r²SCAN+rVV10 gives monoclinic AuOsBr6 (C2/m) an electron effective mass of 2.10 electron masses.
DFT-r2SCAN predicts that cubic LaPd4Ag (F-43m) (remark: metallic, and in good metals electrons carry most of the heat) has a bulk over shear modulus of 3.11, a longitudinal sound speed of 4.22 km/s, a transverse sound speed of 2.00 km/s, a mean sound speed of 2.25 km/s, a Debye temperature of 254 K and a minimum lattice thermal conductivity of 0.66 W/(m K).
r²SCAN shifted to the HSE06 gap + SOC predicts that BiBr2Cl (C2/m) has a refractive index at long wavelengths of 2.28, an electronic permittivity of 5.18, a refractive index at 589 nm of 2.48, a birefringence at long wavelengths of 0.153, a birefringence at 589 nm of 0.228 and a Abbe number of 6.4.
DFT-r2SCAN gives rhombohedral Sb2(PO4)3 (R-3) a formation energy of -1.97 eV per atom.
DFT-r2SCAN gives monoclinic Zn(HSO4)2 (P21/c) an elastic constant (C44) of 21.0 GPa, an elastic constant (C55) of 16.7 GPa, an elastic constant (C66) of 30.7 GPa, an elastic constant (C15) of 3.2 GPa, an elastic constant (C25) of 2.1 GPa and an elastic constant (C35) of -2.6 GPa.
r²SCAN+U+rVV10 predicts that orthorhombic Tl2CuCl2F2 (Cmce) has a field gradient Vzz (Tl) of 5.32 ×10²¹ V/m², a field gradient's asymmetry (Tl) of 0.00, a field gradient Vzz (Cu) of -14.2 ×10²¹ V/m², a field gradient's asymmetry (Cu) of 0.58, a quadrupole coupling size (Cu) of 75.3 MHz and a highest NQR line (Cu) of 39.7 MHz.
DFT-r2SCAN predicts that La2PdPt3Si4 (P-4m2) has a mean Bader basin volume (La) of 20.1 Å³, a mean Bader basin volume (Pd) of 18.9 Å³, a mean Bader basin volume (Pt) of 23.7 Å³ and a mean Bader basin volume (Si) of 13.1 Å³.
r²SCAN+rVV10 gives C13H10BrNO2 (P-1) an electrons per atom (filled shells, C 2p) of 2.7, a band centre from the valence band top (filled shells, C 2p) of -5.53 eV, an electrons per atom (filled shells, H 1s) of 0.6, a band centre from the valence band top (filled shells, H 1s) of -6.77 eV, an electrons per atom (filled shells, O 2p) of 4.5 and a band centre from the valence band top (filled shells, O 2p) of -5.23 eV.
DFT-r2SCAN predicts that Zr2SiP3 (P-4m2) has a volume of 16.9 Å³ per atom.
DFT-r2SCAN gives monoclinic Na2UTiSe4 (P2/m) a formation energy of -1.49 eV per atom.
r²SCAN+U gives monoclinic Mg2MnWO6 (P21/c) an energy above hull of 70 meV/atom and a density of 5.95 g/cm³.
DFT-r2SCAN predicts that monoclinic RbK2CuF8 (P2/m) has a mean Bader basin volume (Rb) of 26.2 Å³, a mean Bader basin volume (K) of 17.9 Å³, a mean Bader basin volume (Cu) of 6.4 Å³ and a mean Bader basin volume (F) of 15.0 Å³.